AlB<sub>2</sub>P<sub>3</sub>(11-20) (P3m1), 3.4 Å thick film by DFT-PBEsol => computed electronic band gap 1.47 eV
TeSe5 (P1) by PBE0 (remark: doubtful) => computed largest energy gap near the Fermi level 2.119 eV, computed E<sub>gap</sub> (HOMO-LUMO) 2.119 eV